Compound  Space group  measured  Theory  Remark  Formation energy [eV per atom]
moganite (SiO2)  C2/c  SiO2 (low-temperature quartz, P3121): formation enthalpy -911.5 kJ/mol, or -3.149 eV/atom (298 K)  LDA  -  -3.07
Hf₂SiN₄  I4̄2d  -  WC  doubtful: it includes the strain energy of another functional's geometry  -1.71
Ru₂PtNi  P4/mmm  -  RPBE  -  0.12
Ta₂MoHg  Fm3̄m  -  PET-OMAD-S (machine-learned potential)  -  0.26
Cd₃CuSn₂O₈  Pm  -  SevenNet-l3i5 (machine-learned potential)  -  -1.19
Cu₃AgBr₄  P4̄3m  -  r²SCAN  -  -0.44
Al₃As₂P  Cmc2₁  -  MACE-MPA-0 (machine-learned potential)  -  -0.53
GdMn₂AlAs  I4mm  -  GGA-PBEsol  -  -0.45
SbAlSe2Te  R3m  -  PBE+D3(BJ)  -  -0.37
GeSi₂C₂Sn  P3m1  -  rev-vdW-DF2  -  0.07
CaSbI  Fmmm  -  LDA  -  -1.06
Ge₁₃Sn₃  Cm  -  GGA-PBE  -  0.03
CrTiCN  R3m  -  GGA-PBEsol  doubtful: it includes the strain energy of another functional's geometry  -0.83
tetragonal PbSnF₄  -  -  LDA  -  -2.57
Nb₄AlN₃  P6₃/mmc  -  SevenNet-l3i5 (machine-learned potential)  -  -0.78
ZrSiC₂  P6₃mc  -  SevenNet-0 (machine-learned potential)  -  -0.17